O at the (11-21)[1-100] symmetric tilt grain boundary in hcp Ti, one solute atom per 0.74 nm² by PBEsol (remark: the same calculation in r2SCAN missed its lab check) => segregation energy from an interstitial site in bulk Ti (negative if bound) (most stable site) -0.03 eV
clean RuAl(110) slab, C atom (in C5CrO5; bonded to O and Cr, and to 2 Ru and Al of the surface; one of 2 alike) of reacted Cr(CO)6 (split into C5CrO5 (on Al and Ru) and CO (on Al and Ru)), 1.00 nm⁻² coverage by RPBE ΔSCF on r2SCAN+rVV10 geometries (remark: its lab check passed, but had no case like this; other products may be lower) => core-level C 1s binding energy (from the Fermi level, calibrated to one measured line) 285.01 eV
amorphous InGaZnO4 of low density (4.75 g/cm³), Zn atom (bonded to 4 O and 1 H; to 4 O without the defect; 2.13 Å from the defect) at interstitial H (charge -1; as H on metal; nearest metals Zn at 1.6 Å, In at 2.1 Å, Zn at 2.1 Å, Ga at 3.0 Å and In at 3.2 Å) by HSE06 on r2SCAN geometries (remark: such values missed their lab check; a learned potential made the glass; usually not the lowest form at this charge) => quadrupole coupling C_Q of ⁶⁷Zn 42.1 MHz
vapor-phase elimination of atomic H from C2H6 to give C2H5, parent molecule: ethane by PBE0-D3(BJ)//ωB97X-D3(BJ) (remark: not checked against measurements) => bond dissociation energy at 0 K 4.12 eV
cation-deficient wurtzite Al0.67Sc0.33N with 4.17% of cation sites vacant to compensate Si on 12.5% of cation sites, σ = 0, monodomain, single SQS configuration, Al24Sc16Si6N48 by PBEsol (remark: not checked against measurements) => elastic constant C11 271 GPa, elastic constant C12 133 GPa, elastic constant C13 115 GPa, elastic constant C33 200 GPa, elastic constant C44 87 GPa
gaseous SnOCl, name: chlorooxotin by CCSD(T)//ωB97X-D3(BJ) (remark: not checked against measurements) => vertical ionization energy 10.31 eV, adiabatic ionization energy (the cation is rearranged) 8.65 eV, vertical electron affinity 3.04 eV, adiabatic electron affinity 3.41 eV, anion vertical detachment energy 3.72 eV
the aqueous cleavage of the Si-N bond of Si(NHSiH3)(NH2)2-NHSiH3 (a cluster model of silicon nitride) by HF with H3O⁺, 3 further explicit waters, etchant at 1 mol/L, its parts already together, an alternative to the lowest path found, associative path by r2SCAN-D4/SMD//B3LYP-D4 (remark: this method missed its lab check; ωB97M-V's Si-N barriers are far below those from measured etch rates) => Gibbs energy barrier at 25 °C (largest rise from the reactants or any minimum reached first) 49.6 kJ/mol
e + Zn(SH) → Zn+ + SH- + e (ion-pair production, gas phase) by PBE0-D3(BJ)//ωB97X-D3(BJ) (remark: not checked against measurements) => thermochemical threshold energy at 0 K 8.43 eV
bare Si(100), with buckled dimers (p(2×2)), C atom (in C2H6Ga; bonded to 3 H and Ga; one of 2 alike) of reacted GaMe3 (split into C2H6Ga (on Si) and CH3 (on Si)), coverage 0.85 per nm² by r2SCAN ΔSCF on r2SCAN+rVV10 geometries (remark: its lab check passed, but had no case like this; other products may be lower) => core-level C 1s binding energy (from the vacuum level of the adsorbate-free surface, calibrated to one measured line) 288.87 eV
OH-terminated α-cristobalite SiO2(101) bearing 4.9 single Si–OH groups per square nanometer, Ga atom (bonded to O of the surface) of reacted GaMe (split into GaHO (with OH from the slab, with no bond to the surface) and CH3 (on Si)), 0.61 nm⁻² coverage by r2SCAN ΔSCF on r2SCAN+rVV10 geometries (remark: its lab check passed, but had no case like this; its calibration, in a metal, may not carry over; other products may be lower) => core-level Ga 2p3/2 binding energy (from the vacuum level of the adsorbate-free surface, calibrated to one measured line) 1123.98 eV
the gas-phase dissociation SnMe3(SiMe3)⁻ → SnMe3 + SiMe3⁻ by ωB97M-V//ωB97X-D3(BJ) (remark: not checked against measurements; the ion is at best metastable) => dissociation energy at 0 K 1.45 eV
N on O's site in amorphous In-Ga-Zn oxide (In:Ga:Zn = 4:2:3), mean over sites by DD-PBE0 (remark: a learned potential made the glass; not checked against measurements, and a related check on crystals missed) => reaction energy of filling the O vacancy (negative if favourable) (from ½N2, charge 0 when empty and -1 when filled, Fermi level at the conduction band minimum) 0.07 eV